{"formula": "Rh(CH2CHCH)/Rh(100)", "xc": "rev-vdW-DF2", "nearest-neighbour distance from adsorbate Rh to surface Rh [angstrom]": 2.54, "minimum adsorbate–surface C–Rh distance [angstrom]": 2.04, "length of the longest C-H bond within the adsorbed species [angstrom]": 1.10, "length of the longest Rh-C bond within the adsorbed species [angstrom]": 2.23, "d_max(C-C) within the adsorbate [angstrom]": 1.47}
{"formula": "one Cl atom replacing one O atom in a-InGaZnO4 at a reduced density of 5.24 g/cm³", "case": "E_F at the CBM, chemical potentials referenced to ½Cl2 and ½O2", "xc": "HSE06", "remark": "a learned potential made the glass; not checked against measurements", "standard deviation of the formation energy over sites, charge state +1 [eV]": 0.26}
{"formula": "baddeleyite (zirconium(IV) oxide)", "case": "Se_O defect, charge +1, spin 1/2, on the O site with 3 Zr at a mean 2.09 Å, about C1 symmetry, nucleus: Zr with 6 O at 2.03 to 2.25 Å and 1 Se at 2.95 Å, 2.95 Å from the atom with the most spin", "xc": "HSE06", "remark": "this charge is never the stable one", "e²qQ/h (⁹¹Zr) [MHz]": -47.8, "nuclear quadrupole coupling asymmetry η": 0.71, "N↑ − N↓ in the atom's Voronoi cell [electrons]": 0.027, "s-orbital spin population in the atom's PAW sphere [electrons]": 0.002, "l = 1 component of the spin population in the atom's PAW sphere [electrons]": 0.001, "d-orbital spin population in the atom's PAW sphere [electrons]": 0.009}
{"formula": "amorphous ZnSnO3", "case": "reaction Sn-O + H2 → Sn-H + H-O of one molecule with one Sn-O bond, at one 1.96 Å bond picked for a low product, with the attacked Sn bonded to 5 O, and the leaving O to 1 Sn and 2 Zn at angles of 110° and 112° to the bond", "xc": "rev-vdW-DF2 on r2SCAN+rVV10 geometries", "remark": "not checked against measurements; a learned potential made the glass; the search is unsure in glasses with a metal", "pre-reactive complex energy relative to the separated reactants (free molecule and empty glass) [eV]": 0.69}
{"formula": "reaction Ir(MeCp)(cod)* → Ir(cyclo[CCH2CH2CHCHCH2CH2CH])(MeCp)* + H* on Ir(211) precovered with 1.1 (MeCp) per nm²", "case": "1.82 nm² cell, cod: 1,5-cyclooctadiene", "xc": "RPBE//rev-vdW-DF2", "transition-state energy referenced to the vapour-phase reactant [eV]": 0.22}
{"formula": "polar o-ZrO2 with 6.25% of the cations replaced by Ga and 1.56% of the O sites left vacant as compensation", "case": "biaxially strained (-2%) (001) film, single Zr30Ga2O63 SQS, coherent polarization reversal by exchange of the polar and nonpolar spacer layers", "xc": "r2SCAN+rVV10", "remark": "not checked against measurements", "end-point energy difference of the switching path (final minus initial) at fixed dopant arrangement [meV per formula unit]": 30.0, "spontaneous polarisation along c, taken as half the switched charge [μC/cm²]": 49.6}
{"formula": "amorphous In-Zn mixed oxide with a molar In-to-Zn ratio of 1:2", "case": "Zn atom (bonded to 3 O; to 4 O without the defect; 1.91 Å from the defect) at an O vacancy (charge 0; the missing O was bonded to 2 In and 2 Zn; nearest metals In at 1.5 Å, Zn at 1.9 Å, Zn at 2.4 Å, In at 2.5 Å and Zn at 2.9 Å)", "xc": "LAK on r2SCAN geometries", "remark": "such values missed their lab check; a learned potential made the glass; includes a lasting rearrangement of the glass", "⁶⁷Zn quadrupole coupling C_Q (eQV_zz/h) [MHz]": 14.3}
{"formula": "wurtzite gallium mononitride", "sg": "P63mc", "case": "Mn_Ga–Ca_Ga complex, charge +1, spin 1, about Cs symmetry, nucleus: Mn with 4 N at 1.73 to 1.83 Å, part of the defect and with the most spin", "xc": "DD-PBE0 on HSE06 geometries", "remark": "transition-metal guests' couplings missed their lab check; the orbital term is left out, and may be large", "isotropic hyperfine constant a of ⁵⁵Mn [MHz]": -76.4, "⁵⁵Mn anisotropic hyperfine coupling b (A∥ = a + 2b) [MHz]": 15.2}
{"formula": "gas-phase conversion of MoI4 to Mo(OOH)I3 via protonolysis by H2O2 with release of HI", "xc": "transition-state theory with Eckart tunneling on ωB97M-V//ωB97X-D3(BJ)", "remark": "this method missed its lab check on rates", "log10 k_HPL at 100 °C (k in cm³/molecule/s)": -17.8, "log10 k_HPL at 200 °C (k in cm³/molecule/s)": -17.0, "log10 k_HPL at 300 °C (k in cm³/molecule/s)": -16.4, "log10 k_HPL at 400 °C (k in cm³/molecule/s)": -16.0}
{"formula": "Ge→Rh substitution (Ge in place of Rh) at the Σ3 (111)[1-10] symmetric tilt GB in CsCl-structure RhAl", "case": "one impurity atom per 0.61 nm²", "xc": "r2SCAN", "remark": "not checked against measurements; the solute relaxes over 1 Å off that site", "solute binding energy at the most stable site relative to a substitutional site in bulk RhAl, negative if bound [eV]": -2.00}
{"formula": "aqueous Ga(OH)2(H2O)-OIn(OH)2(H2O)", "case": "before any attack on the bond shown by the dash", "xc": "B3LYP-D4/C-PCM", "r(Ga–O_leaving) [angstrom]": 1.930}
{"formula": "clean GaP(110) surface", "case": "reaction Sb(CH3)3(g) → Sb(CH3)2* + CH3* (dissociative adsorption; Sb(CH3)2 goes to the P atom and CH3 to the Ga atom) at two bonded surface atoms (bare Ga and bare P), calculated in a cell of 1.25 square nanometers", "xc": "transition-state theory on HSE06-D3(BJ)//r2SCAN+rVV10", "remark": "r2SCAN+rVV10 missed its lab check on barriers; a higher saddle may lie on the way", "base-10 logarithm of the forward reaction rate (s⁻¹ per vacant site) for the gaseous reactant at 1 Torr and 400 °C": -2.3, "base-10 logarithm of the forward reaction rate (s⁻¹ per vacant site) for the gaseous reactant at 1 Torr and 550 °C": -1.7, "base-10 logarithm of the forward reaction rate (s⁻¹ per vacant site) for the gaseous reactant at 1 Torr and 700 °C": -1.2, "log10(k_f/s⁻¹) at 400 °C starting from the adsorbed pre-reaction complex": -1.5, "log10(k_f/s⁻¹) at 550 °C starting from the adsorbed pre-reaction complex": 1.0, "log10(k_f/s⁻¹) at 700 °C starting from the adsorbed pre-reaction complex": 2.7}
{"formula": "zinc blende gallium monoarsenide", "case": "B_i defect, in the q = -1 charge state", "xc": "PBEsol", "remark": "from a small supercell, whose images affect the defect strongly", "minimum boron–gallium separation r_min [angstrom]": 2.01, "B–Ga stretching force constant for the nearest Ga atom [eV/Å²]": 11.0, "B-As bond length (2 nearest As atoms) [angstrom]": 2.05, "B–As bond-stretching stiffness for each of the 2 As atoms closest to B [eV/Å²]": 8.5, "interatomic distance r_B–Ga (2nd nearest Ga) [angstrom]": 2.14, "radial B–Ga force constant k_r (2nd closest neighbouring Ga atom) [eV/Å²]": 6.2}
{"formula": "monoclinic HfO2", "sg": "P21/c", "case": "Lu on Hf's site next to Lu on Hf's site, net spin 0 μB at charge 0 and 1 μB at charge -1, in a metastable form at charge -1", "xc": "HISS", "remark": "one charge is never the lowest (negative U); the carrier changes its orbital on the way; one vibration describes it poorly; the host also self-traps holes; from an extrapolated curve; such barriers missed their lab check, and real ones can be far lower", "non-radiative hole-capture barrier by Marcus theory, starting from charge state -1 [eV]": 0.28}
{"formula": "amorphous In-Ga mixed oxide with a molar In-to-Ga ratio of 1:2", "case": "O atom (bonded to 1 In and 2 Ga; 2.76 Å from the defect) at interstitial H (charge -1; as H on metal; nearest metals Ga at 1.7 Å, In at 1.9 Å, Ga at 3.0 Å, Ga at 3.3 Å and In at 3.3 Å)", "xc": "r2SCAN", "remark": "such values missed their lab check; a learned potential made the glass; usually not the lowest form at this charge", "¹⁷O QCC (C_Q) [MHz]": 4.95, "asymmetry parameter of the nuclear quadrupole interaction": 0.72}
{"formula": "Ga2O3 (amorphous)", "case": "13 O atoms (those within 4 Å of the defect) at an O vacancy holding one H (charge +1; as H on metal; the missing O was bonded to 3 Ga; nearest metals Ga at 1.8 Å, Ga at 2.2 Å, Ga at 2.3 Å, Ga at 3.1 Å and Ga at 3.6 Å)", "xc": "r2SCAN", "remark": "not checked against measurements; a learned potential made the glass; without the cell's charged background, about 0.2 eV higher per unit of positive charge", "mean initial-state chemical shift in O 1s binding energy with respect to the same sites in the defect-free host [eV]": 0.10}
{"formula": "oxidative addition IrH(PF3)3(g) + CH4(g) → IrH2(CH3)(PF3)3(g)", "xc": "transition-state theory with Eckart tunneling on ωB97M-V//ωB97X-D3(BJ)", "remark": "this method missed its lab check on rates; may be far slower at low pressure", "log10 of the ratio of reaction rate to collision rate at 100 °C in the high-pressure limit": -10.8, "log10 of the ratio of reaction rate to collision rate at 200 °C in the high-pressure limit": -9.5, "log10 of the ratio of reaction rate to collision rate at 300 °C in the high-pressure limit": -8.6, "log10 of the ratio of reaction rate to collision rate at 400 °C in the high-pressure limit": -7.9}
{"formula": "amorphous SiO2 with 2.1 OSiMe3 and 2.1 OH per nm²", "case": "recoil ejection of Si(OH)2 from the surface, kick along the outward normal to the group Si(OH)2 as a whole, which has 2 Si-O bonds to the surface and whose Si lies 4.83 Å below the highest atom, 1.45 nm² cell at 0 K, one trajectory after a recoil of 17.43 eV, the departing fragment being the kicked atoms with any ligands that hung on them, less any that have broken away", "xc": "r2SCAN molecular dynamics", "remark": "may be off, as the trajectory didn't conserve energy well; a learned potential made the glass", "backward pull on the departing fragment at 340.7 fs [eV/Å]": -0.86, "backward pull on the departing fragment at 395.72 fs [eV/Å]": 0.81, "backward pull on the departing fragment at 454.26 fs [eV/Å]": -0.85, "backward pull on the departing fragment at 501.87 fs [eV/Å]": 0.49}
{"formula": "Sr-Hf co-doped wurtzite AlN with 12.5% Sr and 12.5% Hf on the cation sites", "case": "0 GPa, Al36Sr6Hf6N48 quasirandom supercell, single configuration", "xc": "LDA", "remark": "the same calculation in r2SCAN+rVV10 missed its lab check", "k_t^2 [%]": 7.9}
{"formula": "amorphous Ni50Zr50 with one Ni atom replaced by Ga", "case": "mean of the per-site values", "xc": "r2SCAN", "remark": "this method missed its lab check; a learned potential made the glass; only 2 sites gave a value; sites were chosen for an easy hop of the host's atom", "vacancy-mechanism activation energy referenced to Ni self-diffusion, ΔE_m − E_b with E_b positive for attraction [eV]": -0.03}
{"formula": "zinc blende SiGe", "sg": "F-43m", "case": "Ta_Si defect, an ordered alloy, charge 0, spin 1/2, about D2d symmetry, nucleus: Si with 4 Ge at 2.39 to 2.41 Å, 3.97 Å from the atom with the most spin, mean of 8 alike", "xc": "HSE06", "remark": "the isotropic part lacks core polarization", "isotropic ²⁹Si hyperfine parameter A_iso [MHz]": -31.9, "axial spin-dipolar term b of the ²⁹Si A-tensor (A∥ = a_iso + 2b) [MHz]": -1.24}
{"formula": "oxidation of the Ge-Si bond in the SiGe cluster model Ge(OH)3-SiH3 by aqueous peracetic acid", "case": "3 additional explicit water molecules, 1 M etchant, stepwise oxidation", "xc": "ωB97M-V/SMD//B3LYP-D4", "remark": "this method missed its lab check; ωB97M-V's barriers for Ge and SiGe are far above those from measured etch rates", "Gibbs free energy of activation ΔG‡ at 25 °C for the greatest climb from the reactants or any previously reached minimum [kJ mol⁻¹]": 66.6, "log10 of the Eyring rate constant per bond (s⁻¹) at 25 °C and 1 M etchant": 1.1, "log k_2 (Eyring, per bond, k_2 in M⁻¹ s⁻¹, 25 °C, infinite dilution)": 1.1}
{"formula": "shorted FeCAP made of (001)-oriented Pca21 Hf0.5Zr0.5O2 and (111)-oriented, titanium-terminated TiN electrodes", "case": "8 cation planes thick, ordered alloy, rock-salt TiN strained to fit the film, abrupt single-domain model, polarization counted from cubic fluorite, polarized from bottom to top, with one O moved from the film's outermost layer into the electrode at the top interface, one per 79 Å², neutral cell", "xc": "PBEsol on r2SCAN+rVV10 geometries", "remark": "the same calculation in r2SCAN+rVV10 missed its lab check; an electrode reconstructed; the defect may be spread over several sites; the film became distorted at an interface", "energy to transfer that O atom into the electrode [eV]": 0.30}
{"formula": "hydrogen interstitial in an ruthenium(0001)/amorphous Al2O3/ruthenium(0001) stack", "case": "3.4 Å from the outermost electrode plane at interface 1, in a-Al2O3, 10.5×10¹³ cm⁻²", "xc": "r2SCAN", "remark": "one site in one model; only its sign was checked against measurements", "Δφ_bn (positive if EWF rises) [eV]": -1.00}
{"formula": "amorphous In-Zn mixed oxide with a molar In-to-Zn ratio of 5:1", "case": "O atom (bonded to 4 In at 2.14 to 2.27 Å), pristine, quenched model 6", "xc": "LAK on r2SCAN geometries", "remark": "such values missed their lab check; a learned potential made the glass", "¹⁷O QCC (C_Q) [MHz]": 0.95}
{"formula": "F_O defect in a-In-Ga-Zn-O with a cation ratio of In:Ga:Zn = 2:3:1", "case": "at an O site with original Ga–O bonds of 1.86 and 2.06 Å and In–O bonds of 2.20 and 2.23 Å", "xc": "HSE06 (relaxed in HSE06)", "remark": "a learned potential made the glass; not checked against measurements; one site in one model", "Fermi level, counted upwards from the conduction band minimum, at which the ion takes two electrons and parts into a neutral O vacancy and a distant ion (charge +1) [eV]": 0.26}
{"formula": "single H trapped at an O vacancy in amorphous In–Sn–O with an In:Sn cation ratio of 5:1", "xc": "DD-PBE0", "remark": "a learned potential made the glass; not checked against measurements; some of its traps are shallow in r2SCAN, and may ionise in a larger cell; leaves out sites that trap nothing; at some sites another trap is over 1 eV lower", "standard deviation among sites of the thermodynamic charge transition level (+1/-1) [eV]": 0.35, "standard deviation over sites of the transition level ε(+1/-1), including any exothermic hop at each charge [eV]": 0.47}
{"formula": "C on O's site with added H near the interface of amorphous Al2O3 on β-Ga2O3(-201)", "case": "β-Ga2O3, 3.4 Å from interface 1", "xc": "r2SCAN", "remark": "one site in one model; includes a wider rearrangement of the stack; an unsure charge correction; its depth differs with its charge; not checked against measurements", "binding energy (positive if bound) relative to a free H atom (Fermi level at mid-gap of β-Ga2O3) [eV]": 2.65}
{"formula": "reactant complex of the gas-phase protolysis TaH3Cp2 + HCl → TaH2Cp2Cl + H2", "case": "total electron spin 0", "xc": "PW6B95-D3(BJ)//ωB97X-D3(BJ)", "remark": "not checked against measurements", "H − H(separated reactants) at 298 K [kJ mol⁻¹]": -30.3}
{"formula": "transition state of the gas-phase protolysis PtH(MeCp)(CH3)2 + H2 → PtH2(MeCp)(CH3) + CH4", "case": "S = 0 pathway", "xc": "ωB97X-D3(BJ)", "unsigned imaginary frequency ν_i [cm^-1]": 944, "bond length d_Pt–H of the additional bond between the two reacting species [angstrom]": 1.67, "order of the additional platinum-hydrogen bond between the two reacting species from Mayer analysis": 0.36, "q_Hirshfeld (first reactant fragment) [e]": -0.05}
{"formula": "F-43m GaAs containing 6.9×10²⁰ cm⁻³ of Y_Ga defects (3.12% of Ga sites)", "case": "without spin-orbit coupling, periodic arrangement of neutral dopant atoms, undoped bulk r2SCAN cell dimensions", "xc": "r2SCAN", "remark": "not checked against measurements", "centre of the Y d level in the conduction band measured from the top of the valence band [eV]": 2.27, "lower edge of the Y d level in the conduction band relative to the VBM [eV]": 2.03, "upper limit of the conduction-band Y d level above the valence band maximum (VBM) [eV]": 2.55, "electron occupancy of the resonant Y d level in the CB [%]": 0.0, "Y character of the Y d level in the conduction band [%]": 33}
{"formula": "the reaction TiO(CH3CH(CH3)O)* → TiO* + CH3CH(CH3)O* on N/Ti-terminated TiN(100)", "xc": "RPBE//rev-vdW-DF2", "activation energy from the adsorbed reactant [eV]": 1.83}